Calculated properties

Crystal; Symmetry; Case; Theory; Remark; Result
Zr6InSi; Pm-3; -; PBEsol; -; wavenumber of the lowest-lying optical phonon at the Brillouin zone centre (negative if imaginary) 95.52 1/cm
Nb3Zn; Pm-3m; -; r²SCAN; -; wavenumber of the lowest-lying optical phonon at the Brillouin zone centre (negative if imaginary) 181.7 1/cm
MnP-type vanadium monosulfide; -; shear strain of +0.75% between the [001] and [100] directions; r²SCAN; -; wavenumber of the lowest-lying optical phonon at the Brillouin zone centre (negative if imaginary) 120.5 1/cm
titanium gold nitride (Ti3AuN); #194; -; PBEsol; -; "wavenumber of the lowest-lying optical phonon at the Brillouin zone centre (negative if imaginary) 78.30 1/cm; ab-plane electron-phonon resistivity at 300 K 65.64 uOhm cm; c-axis ρe-ph at 300 K 41.09 uOhm cm; λep 0.387; electron mean free path at 300 K 2.881 nm"
magnesium silver tin telluride (MgAg2SnTe4); #82; -; SevenNet-l3i5 (machine-learned potential); -; wavenumber of the lowest-lying optical phonon at the Brillouin zone centre (negative if imaginary) 28.18 1/cm
chromium indium boride (Cr2InB); #194; -; PBEsol; -; wavenumber of the lowest-lying optical phonon at the Brillouin zone centre (negative if imaginary) 71.41 1/cm
Ca-Zr-Co compound CaZr2Co2; #139; -; HSE06; -; wavenumber of the lowest-lying optical phonon at the Brillouin zone centre (negative if imaginary) 120.8 1/cm
strontium iridium bismuth oxide (Sr2IrBiO6); #2; -; SevenNet-l3i5 (machine-learned potential); not the ground state; wavenumber of the lowest-lying optical phonon at the Brillouin zone centre (negative if imaginary) 59.70 1/cm
Ba-Sr-Pd-Ga compound BaSrPdGa; #160; at 2 gigapascals; HSE03; -; wavenumber of the lowest-lying optical phonon at the Brillouin zone centre (negative if imaginary) 56.18 1/cm
scheelite-type BaMoO4; I41/a; -; r²SCAN; -; "wavenumber of the lowest-lying optical phonon at the Brillouin zone centre (negative if imaginary) 77.15 1/cm; one-third of the trace of the high-frequency dielectric tensor 3.376; static refractive index n(0) averaged over directions 1.837; linear birefringence (e-ray index minus o-ray index) -0.006"
Si3Sb4; #176; -; r²SCAN; -; wavenumber of the lowest-lying optical phonon at the Brillouin zone centre (negative if imaginary) -118.1 1/cm
InGa2AuAs4; Pmm2; -; PBEsol; -; wavenumber of the lowest-lying optical phonon at the Brillouin zone centre (negative if imaginary) 37.14 1/cm